First-principles data

Calculations on Ti4CSb2P (P-3m1, trigonal) with DFT (PBEsol) yield a DOS near E_F (about ±0.4 eV) of 0.603 states/eV per atom.

Calculations on sodium lanthanum titanate (NaLaTi2O6) (R3, rhombohedral) with DFT (r2SCAN) yield a cell parameter a of 5.469 Å and a unit-cell parameter c of 13.39 Å.

With DFT-LDA, we obtain for V4W3Mn (P4/mmm, tetragonal) a DOS near E_F (about ±0.4 eV) of 0.694 states/eV per atom.

Calculations on a neutral vacant boron site (Va_B) (site 2 of 6) in Na3B20 (Cmmm, orthorhombic) (46-atom cell) with hybrid DFT (HSE06) yield a DOS near E_F (about ±0.4 eV) of 0.059 states/eV per atom.

Calculations on a neutral Zn-on-Bi antisite in Pd6ZnBi (P4/mmm) (32-atom cell, from the pure elements) with r2SCAN+SOC (remark: doubtful: it includes the strain energy of another functional's geometry) yield a formation energy E_f of 0.0 eV.

Calculations on the SrIrSi(100) surface (P4/nmm, tetragonal) (12.2 Å film) with hybrid DFT (HSE06) yield a work function Φ of 3.2 eV.

With DFT-LDA, we obtain for neutral interstitial germanium (Ge_i) in Si6CGe5 (C222, orthorhombic) (24-atom cell, from the pure elements) (remark: doubtful: it includes the strain energy of another functional's geometry) a formation energy E_f of 2.4 eV.

With PET-OMat-S (machine-learned potential), we obtain for Pd5Ni7 (Cmmm, orthorhombic) an average volume per atom of 13 Å3/atom.

With HISS, we obtain for Hf2VS4Te2 (C2/m) a calculated VBM–CBM gap of 0.0 eV.

Calculations on a free-standing 2D crystal of Hf2ZrSnS8 (C2/m, monoclinic) (3 layers) with HSE06+D3(BJ) yield a calculated VBM–CBM gap of 1.7 eV.

With DFT (PBEsol), we obtain for the CaFeCoC2(100) surface (I-4m2, tetragonal) (10.2 Å film) a DOS near E_F (about ±0.2 eV) of 0.507 states/eV per atom.

With HSE12s, we obtain for a free-standing 2D crystal of Te2As2S (R-3m, rhombohedral) (3 layers) a conduction band minimum below the vacuum level of 3.9 eV.

With DFT (PBEsol), we obtain for F substituting for O (site 11 of 14) in La2Si2O7 (P1) (1 in 28) a maximum local spin moment of 0.087 Bohr magnetons.

With DFT (r2SCAN), we obtain for the NbW(001) surface (P4/nmm, tetragonal) (6.5 Å film) a work function Φ of 3.9 eV.

Calculations on the (110) surface of VPd (P4/mmm) (5.6 Å film) with DFT (r2SCAN) yield a surface energy σ of 2.4 J/m².

Calculations on the Pd3Sb2(010) surface (Ibam, orthorhombic) (21.7 Å film) with DFT (r2SCAN) yield a ⟨d_NN⟩ of 2.643 Å, a film thickness measured between the outermost atomic centers of 19.63 Å and a separation of the closest pair of atoms of 2.617 Å.

With DFT (PBEsol), we obtain for the Ni3AuInBi(11-20) surface (P3m1, trigonal) (6.6 Å film) a DOS near E_F (about ±0.2 eV) of 0.708 states/eV per atom.

Calculations on the CaRh2GeP(100) surface (I4mm, tetragonal) (10.1 Å film) with r2SCAN+D3(BJ) yield a calculated VBM–CBM gap of 0.0 eV.

With DFT (r2SCAN), we obtain for BaVSnF6 (P1, triclinic) a maximum local spin moment of 2.633 Bohr magnetons.

Calculations on HfTiSe2Te2 (P3m1) with rVV10 yield a DOS near E_F (about ±0.4 eV) of 0.450 states/eV per atom.

With DFT (PBEsol), we obtain for cadmium incorporated on the gallium sublattice (Cd_Ga) (5-fold site) in PuGa6 (P4/nbm, tetragonal) (1 in 24) (remark: not the ground state) a DOS near E_F (about ±0.4 eV) of 1.210 states/eV per atom, a spin polarisation near the Fermi level of 72.17 % and a maximum local spin moment of 5.028 Bohr magnetons.

With r2SCAN+D3(BJ)-ATM, we obtain for LuSBr (Pmmn, orthorhombic) a calculated maximum gap around the Fermi energy of 3.162 eV and a calculated HOMO-LUMO gap of 3.162 eV.

With DFT (PBEsol), we obtain for neutral interstitial zirconium (Zr_i) in Ca2ZrPd9 (P4/mmm, tetragonal) (24-atom cell, from the pure elements) (remark: doubtful: the cell, or its vacuum, may be too small for this result) a formation energy E_f of 1.8 eV.

With DFT (PBEsol), we obtain for a neutral palladium antisite on the silicon site (Pd_Si) (next to 1 Ir, 4 Ni and 4 Pd) in IrPdNi2Si2 (P4mm, tetragonal) (24-atom cell) a DOS near E_F (about ±0.4 eV) of 0.668 states/eV per atom.